Simulation summary

HfO2 [Pca21], C on O's site next to Si on Hf's site, charge -1, spin 1/2, on the O site with 4 Hf at a mean 2.18 Å, about C1 symmetry, nucleus: O with 4 Hf at 2.11 to 2.29 Å, 2.75 Å from the atom with the most spin
functional: r2SCAN on HSE06 geometries
remark: this charge is never the stable one; the electron may be partly the host's own; in a test radical the isotropic part was over 25% off the all-electron value
isotropic ¹⁷O hyperfine coupling a: -15.0 MHz
axial ¹⁷O hyperfine coupling b (A∥ = a + 2b): -4.88 MHz